formula, space group, system, functional, ⁶⁹Ga quadrupole coupling constant [MHz], EFG asymmetry (Vxx − Vyy)/Vzz, spin density integrated over the atom's Voronoi cell [electrons]
wurtzite GaN, P63mc, "Fe on Ga's site next to a vacancy of N, charge +3, spin 5/2, about C3v symmetry, nucleus: Ga with 4 N at 1.94 to 1.96 Å, 4.11 Å from the atom with the most spin, mean of 3 alike", HSE06, 3.21, 0.85, 0.000